rocksalt magnesium oxide (uniaxially strained by -0.8% along [111]) was studied in GW (G0W0 from PBE), where its calculated Eg equals 7.7 eV. In the lab, unstrained MgO (Fm-3m) shows a band gap of 8.0 eV (probably optical gap).
Within DFT-LDA, the scandium aluminum nitride Sc₂AlN₃ in I4̄m2, tetragonal is found to have a frequency of the lowest Γ-point optical mode (negative values denote imaginary frequencies) of 174.3 cm-1.
the indium scandium gallium oxide In₂ScGaO₆ in R3, rhombohedral was studied in PET-OMat-S (machine-learned potential), where its V/N equals 12 A^3/atom.
the sodium magnesium zinc arsenide Na₂MgZnAs₂ in P4̄m2, tetragonal ((001)-plane biaxial strain: -1%) was studied in GGA-PBEsol, where its calculated Eg (direct) equals 0.530 eV.
the titanium molybdenum silicide TiMoSi₂ in Pmm2, orthorhombic was studied in PET-OMat-S (machine-learned potential), where its formation energy equals -0.4 eV per atom.
A nanosheet of ordered Hf₀.₅Zr₀.₅S₂ was studied in GGA-PBEsol, where its cell parameter a equals 3.623 angstrom, its b-axis lattice constant equals 6.270 angstrom, its mean NN distance equals 2.537 angstrom, its z_max − z_min of the atomic positions equals 2.893 angstrom, its shortest Zr–neighbor distance in the first coordination shell equals 2.548 angstrom and its first-shell Zr bond distance (max.) equals 2.551 angstrom.
Within GGA-PBEsol, ordered Sc₀.₅In₀.₅N in C2/m, monoclinic ((001)-plane biaxial strain: +2%) is found to have a calculated Eg (direct) of 1.128 eV.
intermetallic Mg₉Sm₁₁Fe₄ in Cmmm, orthorhombic was studied in GGA-PBE, where its V/N equals 26 A^3/atom.